Simulation summary

## W2VReS8 (Imm2, no. 44), neutral hydrogen at an interstitial site, 24-atom cell, from the pure elements
rVV10 results
E_form: 1.30 eV

## RbKSb2S4 (C2, no. 5), neutral sulfur interstitial, 32-atom cell, from the pure elements
PET-OMat-S+D3(BJ) (machine-learned potential) results
E_form: 0.54 eV

## La3Pt2 (R-3, no. 148), neutral lanthanum vacancy defect (5-fold site), 30-atom cell, La-rich
optB88-vdW results
remark: doubtful: it includes the strain energy of another functional's geometry
E_form: 0.85 eV

## Ta2Ru (Cmcm), neutral Ru vacancy, 36-atom cell, Ru-rich
DFT (r2SCAN) results
E_form: 2.59 eV

## In6NP3As2 (Cm, no. 8), neutral indium vacancy defect (site 1 of 6), 36-atom cell, from the pure elements
DFT (LDA) results
remark: doubtful: it includes the strain energy of another functional's geometry
E_form: 2.68 eV

## Y2SnC (R-3m, no. 166), neutral carbon vacancy defect, 28-atom cell, from the pure elements
r2SCAN+SOC results
remark: doubtful: it includes the strain energy of another functional's geometry
E_form: 1.49 eV

## Ba3Ti2InO9 (P-3m1, no. 164), neutral barium interstitial, 30-atom cell, from the pure elements
DFT-PBEsol results
E_form: 1.99 eV

## Sc6NiGa2 (P-62m, no. 189), neutral gallium vacancy defect, 27-atom cell, from the pure elements
hybrid DFT (HSE06) results
remark: doubtful: it includes the strain energy of another functional's geometry
E_form: 2.50 eV